According to CCSD(T)//ωB97X-D3(BJ), electron-impact ion-pair formation from gas-phase GeCl(OH)2 yielding GeCl(OH)⁺ and OH⁻ (remark: not checked against measurements) has a 0 K thermochemical limit for the reaction of 10.37 eV.